Calculated properties

When GaAl2P2Sb in I-4m2 (-2.4% uniaxial strain along [001]) is calculated with DD-RSH-CAM, the computed minimum direct band gap is 1.671 eV.
When orthorhombic ordered Cd0.5Zn0.5Te in Pmm2, #25 (-1% biaxial strain in the (001) plane) is calculated with mBEEF, the computed minimum direct band gap is 1.297 eV.
We ran r²SCANh on cubic Ba2AlBiO6 in Fm-3m, #225 and found that its computed minimum direct band gap is 1.220 eV.
When trigonal HfSeTe in P3m1, #156 is calculated with r²SCAN+rVV10 (remark: doubtful: the gap is so narrow that the bands may be crossed or inverted), the computed minimum direct band gap is 0.948 eV.
We ran PBEsol on RbK2LaBr6 in R3 (+0.5% biaxial strain in the (0001) plane) and found that its computed minimum direct band gap is 4.170 eV.
When hexagonal CaBi in P6_3/mmc, #194 (+1.6% biaxial strain in the (0001) plane) is calculated with HSE06 (remark: doubtful: the k-points may have missed a band edge, or a crossing of bands), the computed minimum direct band gap is 0.500 eV.
We ran HSE06 on trigonal NaGaSe2 in P-3m1, #164 (on the lattice of NaAlSe2) and found that its computed minimum direct band gap is 2.130 eV.
We ran HSE12s on Al2PAs in P-4m2 (at 4 GPa) and found that its computed minimum direct band gap is 2.033 eV.
We ran HSE06 on orthorhombic ordered Ga0.125Al0.875N in Cmmm, #65 (+2% biaxial strain in the (001) plane, other dimensions held) and found that its computed minimum direct band gap is 4.774 eV.
When monoclinic CdZn4Se4Te in Cm, #8 is calculated with PBEsol, the computed minimum direct band gap is 0.806 eV.
When monoclinic CsRbTl2Hg2S4 in P2, #3 (+1% biaxial strain in the (001) plane, other dimensions held) is calculated with LDA, the computed minimum direct band gap is 1.400 eV.
We ran DD-RSH-CAM on orthorhombic ordered Rb0.5Li0.5Br in Immm, #71 (at 6 GPa) and found that its computed minimum direct band gap is 7.354 eV.
When monoclinic calcium triphosphide (CaP3) in C2/m, #12 is calculated with sX-LDA, the computed minimum direct band gap is 0.958 eV.
We ran LDA on monoclinic BaSr2Cd2O5 in C2/m, #12 and found that its computed minimum direct band gap is 1.917 eV.
We ran r²SCAN+SOC on Mg2Sn4S5Se in Pmm2 (remark: doubtful: the gap is so narrow that the bands may be crossed or inverted) and found that its computed minimum direct band gap is 0.600 eV.
When trigonal MgCd3Hg2S6 in P3m1, #156 (+1.6% uniaxial strain along [11-20]) is calculated with BEEF-vdW, the computed minimum direct band gap is 0.455 eV.